Within DFT-HSE06, a neutral Nb vacancy in NbMo5Pt2 (P-4m2) (32-atom cell, from the pure elements) (remark: doubtful: it includes the strain energy of another functional's geometry) is found to have a formation energy E_f of 3.28 eV.

Cu3Au-type TiIr₃ was studied in DFT (LDA), where its N(E) within ~0.2 eV of EF equals 0.695 states/eV per atom and its mean carrier speed at the Fermi energy equals 4.812 10⁵ m/s.